Simulation summary

crystal; space group; functional; mean electron mass [m_e]
HfSeS; P3m1; r2SCAN+D4; 0.61
InTeI; P21/c; r2SCAN+rVV10; 0.62
copper chromium sulfide (CuCrS2); R3m; r2SCAN+rVV10; 2.29
stannite CuMn2InSe4; -; DFT (r2SCAN); 0.26